At the MACE-MPA-0 (machine-learned potential) level, a (0001)-oriented surface of GaInO3 in No. 148 (film thickness 18.8 Å) shows a surface energy of 1.20 J/m².
At the DFT-PBEsol level, a (100)-oriented surface of Cd3STe2 in No. 119 (film thickness 9.1 Å) (remark: doubtful: it includes the strain energy of another functional's geometry) shows a surface energy of 0.27 J/m².
According to RPBE, a (10-10)-oriented surface of L11 NiCu (film thickness 5.0 Å) (remark: doubtful: it includes the strain energy of another functional's geometry) has a surface energy of 1.64 J/m².
According to DFT-PBEsol, a (11-20)-oriented surface of alpha-titanium (film thickness 8.8 Å) (remark: doubtful: it includes the strain energy of another functional's geometry) has a surface energy of 2.27 J/m². Experiment gives Ti (P63/mmc) a mean surface energy of 1.7 J/m².